Q: What does r²SCAN ΔSCF give for a vacancy–vacancy defect pair (V$_{O}$–V$_{O}$) in InGaZnO$_4$ (IGZO) (space group P2/m, No. 10) (Ga and Zn ordered in rows, charge +2, on the O site with 1 Zn at 1.98 Å and 3 In at 2.15 to 2.17 Å, atom: O with 2 Ga at 1.89 to 1.93 Å and 2 Zn at 2.04 to 2.09 Å, 4.3 Å from the defect) (remark: such values missed their lab check)?
A: The O 1s core-level shift relative to the same site in the perfect crystal is 0.97 eV, the O 1s XPS chemical shift vs. the mean of all oxygen sites in the defect-free crystal is 1.24 eV, the initial-state term of ΔE$_B$(O 1s) (defective minus perfect crystal, same site) is 1.00 eV and the final-state contribution to the O 1s core-level shift relative to the same site in the perfect crystal is -0.03 eV.

Q: What does r²SCAN ΔSCF give for a hydroxyl's O at an O vacancy holding two H (charge +2) in amorphous In-Zn-O with In:Zn = 1:3 (remark: a learned potential made the glass; without the cell's charged background, about 0.2 eV higher per unit of positive charge)?
A: The mean shift in O 1s core-electron binding energy (ΔCEBE) across 4 sites, measured from the oxygen average in the defect-free film is 1.48 eV, the minimum ΔE$_B$(O 1s) over 4 sites, referenced to the mean for O in the defect-free film is 1.31 eV and the O 1s chemical shift with respect to the average O 1s binding energy in the defect-free film, highest of 4 sites is 1.57 eV.

Q: What does HSE06 ΔSCF on r²SCAN geometries give for a Ga–H defect pair (Ga$_{Hf}$–H$_{i}$) in HfZrO$_4$ (HZO) (space group Pc, No. 7) (polar orthorhombic phase, Hf and Zr in alternate (001) planes, charge -2, atom: O with 1 Ga at 1.97 Å, 2 Zr at 2.16 to 2.58 Å and 1 Hf at 2.28 Å, 2.0 Å from the defect) (remark: such values missed their lab check)?
A: The O 1s core-level shift relative to the same site in the perfect crystal is -0.49 eV and the O 1s XPS chemical shift vs. the mean of all oxygen sites in the defect-free crystal is -0.73 eV.

Task: estimate the HSE06 ΔSCF on r²SCAN geometries result for the O atom (of those within 4 Å) whose 1s level changes most at an O vacancy holding one H (charge +1) in amorphous mixed oxide of indium, gallium and zinc in the atomic proportions 2:1:3 (remark: not checked against measurements; a learned potential made the glass; without the cell's charged background, about 0.2 eV higher per unit of positive charge).
Answer: mean shift in O 1s core-electron binding energy (ΔCEBE) across 6 sites, measured from the oxygen average in the defect-free film -0.01 eV, minimum ΔE$_B$(O 1s) over 6 sites, referenced to the mean for O in the defect-free film -0.54 eV and O 1s chemical shift with respect to the average O 1s binding energy in the defect-free film, highest of 6 sites 0.77 eV

Q: What does PBEsol ΔSCF on HSE06 geometries give for an O atom (bonded to 2 Si at 1.63 to 1.65 Å with an angle of 153°; 3.2 Å from the defect's centre; 0.9 Å into the amorphous SiO2 from the interface) at an N dangling bond (backed by two Si) with Se in place of the N (charge 0; 2.1 Å into the amorphous SiO2 from the interface) in a stack of (001) silicon with a nitrided SiO$_2$ dielectric (remark: atoms' shifts narrowly missed their lab check; one small model of the interface)?
A: The O 1s CLS vs. the same atom with the defect absent is 0.10 eV, the initial-state component of the O 1s CLS vs. the same atom in the defect-free cell is 0.20 eV and the screening part of the defect-induced O 1s core-level shift (same atom, with vs. without the defect) is -0.10 eV.

Q: What does PBEsol ΔSCF on r²SCAN+rVV10 geometries give for an O atom (in C7H11HfO2; bonded to C and Hf; accepting an H bond from O) of the adsorbed product of the step O-Hf(MeCp)2(OMe)* + H2O → O-Hf(MeCp)(OH)(OMe)* + MeCpH (earlier: Hf(MeCp)2Me(OMe) binds at O-H and loses Me as CH4) on hydroxylated α-cristobalite SiO$_2$(101) (single silanols, 4.9 OH/nm²) (at a coverage of 0.61/nm²) (remark: not checked against measurements; the product may have lower forms)?
A: The core-level O 1s binding-energy shift (relative to O bonded to C and Hf in gaseous Hf(MeCp)2Me(OMe)) is 0.78 eV.

Q: What does r²SCAN ΔSCF give for an O atom (neighbours Zn at 1.92 Å (which has 4 O), Zn at 1.96 Å (4 O), Zn at 1.97 Å (4 O), Zn at 2.03 Å (4 O)) in amorphous mixed oxide of indium, gallium and zinc in the atomic proportions 1:1:4 (pristine, quenched model 4) (remark: not checked against measurements; a learned potential made the glass)?
A: The O 1s core-level binding energy shift relative to the O average in the defect-free film is -0.34 eV.

Task: estimate the r²SCAN ΔSCF result for interstitial H (H$_{i}$) in tetragonal germania (charge +1, atom: O with 1 H at 0.99 Å and 3 Ge at 2.01 to 2.06 Å, 1.0 Å from the defect) (remark: such values missed their lab check).
Answer: O 1s core-level shift (CLS) referenced to the ideal bulk crystal 2.27 eV, O 1s BE shift due to initial-state effects, relative to the perfect lattice 2.05 eV and final-state contribution to the O 1s core-level shift relative to the perfect crystal 0.22 eV